| Crystal | Method | Result |
|---|---|---|
| film of BaH2(100) [Pnma] on PbZrO3(100) [Pbam] | r2SCAN+rVV10 | work of separation per unit area 0.902 J/m^2; shortest film–substrate distance 2.11 Å; interface dipole Δ 0.403 eV |
| Re on ZnTe(001) | r²SCAN | specific interfacial energy 1.81 J/m^2 |